LC-ωPBE-D3(BJ)/SMD//B3LYP-D4 predicts that Si cluster model Si(SiH3)2F-H undergoing Si-H oxidation by aqueous ClO⁻ (3 further explicit waters, etchant at 1 mol/L, multistep oxidation) (remark: this method missed its lab check; the change with temperature is unreliable; only the oxidant's O transfer was searched, and its Cl transfer may be much faster) has a common logarithm of the transition-state theory (TST) rate per bond per second in 1 molar etchant at 80 °C of -0.2.